{"compound": "trigonal W3Se2Te4", "space_group": "P3m1", "system": "As_{Se} center (site 2 of 2), sublattice concentration 1/8", "method": "HSE06", "remark": "doubtful: it includes the strain energy of another functional's geometry", "substitution energy [eV]": 1.41}
{"compound": "monoclinic NbOBrI2", "space_group": "C2", "system": "Vac_{I} (q = 0) center (site 1 of 2), 30-atom supercell", "method": "optPBE-vdW", "net spin moment of the cell [μB]": 0.999}